Calculated properties

r2SCAN meta-GGA gives an In atom (bonded to 6 O; 2.81 Å from the defect) at interstitial H (charge +1; as a hydroxyl; nearest metals Ga at 2.5 Å, In at 2.6 Å, Ga at 2.6 Å, In at 2.7 Å and In at 2.8 Å) in a-In–Ga–Zn–O with cation ratio In:Ga:Zn = 3:2:1 (remark: such values missed their lab check, which had only other elements; a learned potential made the glass; the sign means little, as η is near 1) a C_Q (e²qQ/h) of ¹¹⁵In of 196 MHz and an electric field gradient asymmetry parameter of 0.94. r2SCAN meta-GGA predicts that Cu Σ5 (001) twist GB (fcc) with Sb (substituted for the most compressed Cu atom, one solute atom per 0.64 nm² of grain boundary) (remark: this method missed its lab check) has an E_seg vs. substitutional solute in bulk Cu (E_seg < 0: segregation favored) of -0.71 eV. PBE0-D3(BJ) on r2SCAN+rVV10 geometries gives the reaction Si-N + HBr → Si-Br + H-N of one molecule with one Si-N bond in amorphous SiOCN with 11% H (modelled as Si40O40N18C10H14) (at one 1.69 Å bond picked for a low transition state, with the attacked Si bonded to 2 O and 2 N, and the leaving N to 1 H and 2 Si at angles of 117° and 135° to the bond) (remark: the glass is a bond-switching model; the highest of 2 saddles; the attacked bond doesn't fully break) a computed Γ-point band gap of the cell at the transition state of 5.74 eV. rev-vdW-DF2 predicts that Ir(EtCp)(chd) adsorbed on Ir(211) precovered with 7.7 CO per nm² (1.82 nm² cell, chd: 1,3-cyclohexadiene) (remark: an adsorbate's ring lies on the surface, and has nearly left its metal) has a Bader charge on the adsorbate (net) of 0.26 e, a ΔΦ_ads of -0.97 eV and a wavenumber of the stiffest harmonic adsorbate mode of 3157 cm⁻¹. HSE06 hybrid DFT gives N_{O}-Si_{Ga} in IGZO (InGaZnO4) (P2/m, monoclinic) (cation-ordered structure, O site coordinated by 2 Ga + 2 Zn, average distance 2.03 Å, total magnetic moment 0 μB for q = +2 and 1 μB for q = +1, metastable configuration for q = +2) (remark: a lower electronic state was found; one vibration describes it poorly; such values missed their lab check) a S_HR in charge state +2, from the geometry of charge state +1 of 26, an effective mode energy in charge state +2, one-dimensional +2/+1 configuration coordinate of 42 meV and an effective mode energy in charge state +1, one-dimensional +2/+1 configuration coordinate of 32 meV. r2SCAN meta-GGA predicts that interstitial F in alpha-quartz SiO2 (P3221) (net spin 1 μB at charge 0 and 0 μB at charge -1) (remark: such barriers missed their lab check, and real ones can be far lower) has a classical electron capture barrier at charge 0 from the configuration coordinate diagram of 2.07 eV. a mean-field microkinetic model on r2SCAN+rVV10//rev-vdW-DF2 (worse than guessing on published processes) predicts that thermal NiCp(NO)/HCOOH ALD of Ni on Ni(111) (doses: 10 Pa for 2 s then 100 Pa for 10 s, with 5 s purges) (remark: this model missed its lab check; the model has no sink for the precursor's carbon, so any that stays limits growth; self-limited growth, with solid C favoured) has a net number of Ni atoms deposited per unit area per cycle at 200 °C of 1.9 atoms/nm², a net number of Ni atoms deposited per unit area per cycle at 300 °C of 4.2 atoms/nm² and a net number of Ni atoms deposited per unit area per cycle at 400 °C of 3.7 atoms/nm². PBEsol ΔSCF on r2SCAN+rVV10 geometries gives a Cl atom (bonded to Mo; one of 2 alike) of intact adsorbed MoO2Cl2 on zinc-blende ZnS(110) with as many H2S as top-layer Zn, one in three dissociated to SH and H (surface coverage 0.82 nm⁻²) (remark: not checked against measurements; the surface is metastable, as it has a lower form) a Cl 2p3/2 BE shift (reference: Cl attached to Mo in MoO2Cl2 vapor) of -3.04 eV. r2SCAN meta-GGA predicts that O interstitial near the amorphous La2O3/amorphous SiO2 interface (2.7 Å into the amorphous La2O3 from interface 1, bonded to 2 La + 1 O at charge 0, bonded to 3 La + 1 Si at charge -2, Fermi level at the VBM of amorphous La2O3, against O2 molecules) (remark: one site in one model; not checked against measurements) has a formation energy of the defect with charge q = 0 of -0.20 eV and a formation energy of the defect with charge q = -1 of 0.84 eV. PBE0-D3(BJ) on r2SCAN+rVV10 geometries predicts that the reaction Si-O + HBr → Si-Br + H-O of one molecule with one Si-O bond in BPSG oxide with atomic ratios B/Si = 3/14 and P/Si = 2/14 (simulation cell Si28B6P4O75) (local geometry of one site selected for a low transition state: Si–O 1.62 Å, Si–O–Si 137°, 4 O nearest neighbours at the attacked Si, 2 Si at the leaving O) (remark: barely checked against measurements; the glass is a bond-switching model; probably about 0.2 eV too low, to judge by coupled cluster on molecules) has a transition-state energy relative to the gas-phase molecule and pristine glass of 0.87 eV and an activation energy E_a from the lowest-energy pre-reaction state at the bond of 1.28 eV. r2SCAN+rVV10 + harmonic transition-state theory on rescaled rev-vdW-DF2 geometries and vibrations gives N diffusion away from the bulk at the Al-terminated NiAl(100) surface (1.5 N/nm², most stable site at 2.15–4.3 Å depth → most stable site at depth ≤ 2.15 Å) (remark: not checked against measurements; run without spin, though it may be magnetic) a base-10 logarithm of the rate constant in s⁻¹ at 200 °C of 8.2, a base-10 logarithm of the rate constant in s⁻¹ at 300 °C of 9.0 and a base-10 logarithm of the rate constant in s⁻¹ at 400 °C of 9.6. r2SCAN+rVV10 with PBEsol's Born charges and ε∞ predicts that a (110) superlattice of rock-salt MgO and ZnO (2 and 1 cation planes in turn, stress-free, space group Immm, pseudocubic axes a ≤ b, single domain at 0 K and fixed strain) (remark: not checked against measurements; r2SCAN+rVV10 misses the rise in permittivity seen in real (Be,Mg)O films) has a lowest principal static k-value of 12.2, a second-largest principal static dielectric constant of 12.4 and a highest principal value of the static permittivity tensor of 13.2. r2SCAN meta-GGA predicts that wurtzite AlN co-doped with 12.5% Mg and 12.5% Hf on the cation sublattice, with the dopants forming complete columns along the c axis (stress-free conditions, Al36Mg6Hf6N48 computational cell, 48 formula units reversing polarization by the lowest-barrier unconstrained path located) (remark: not checked against measurements) has a polarisation switching barrier of 72.1 meV per formula unit. collision-limit rate theory on ωB97M-V//ωB97X-D3(BJ) gives the ligand-exchange pathway from ScH2Cl + BH3 to ScH3 + BH2Cl in the gas phase (remark: not checked against measurements; no saddle was found, and the real rate may be far lower; the pair may be trapped as a complex) a log10 k_∞ at 100 °C (upper limit, k_∞ in cm³ molecule⁻¹ s⁻¹) of -27.5, a log10 k_∞ at 200 °C (upper limit, k_∞ in cm³ molecule⁻¹ s⁻¹) of -23.6, a log10 k_∞ at 300 °C (upper limit, k_∞ in cm³ molecule⁻¹ s⁻¹) of -21.1 and a log10 k_∞ at 400 °C (upper limit, k_∞ in cm³ molecule⁻¹ s⁻¹) of -19.3. LAK on r2SCAN geometries predicts that an O atom (bonded to 4 Zn; 2.78 Å from the defect) at an O vacancy with one H 3.9 Å away (charge -1; as H on metal; the missing O was bonded to 1 Ga and 3 Zn; the metals nearest to the vacant site are Zn at 1.5 Å, Zn at 1.6 Å, Zn at 1.8 Å, Zn at 2.0 Å and Zn at 3.3 Å) in Ga-Zn-O in the amorphous phase (Ga:Zn at. ratio 1:2) (remark: such values missed their lab check; a learned potential made the glass; metals trap two of the electrons, and in HSE06 such forms are almost never as stable as charge +1) has a ¹⁷O QCC (C_Q) of 2.93 MHz. DD-PBE0 on HSE06 geometries gives Mg_{Zr}-V_{O} in baddeleyite (zirconia) (charge +1, spin 1/2, on the O site with 3 Zr at a mean 2.09 Å, about C1 symmetry, nucleus: Zr with 7 O at 2.03 to 2.27 Å, 2.21 Å from the atom with the most spin) (remark: this charge is never the stable one; the isotropic part lacks core polarization) a b(⁹¹Zr) (axial hf coupling, A∥ = a + 2b) of 0.40 MHz.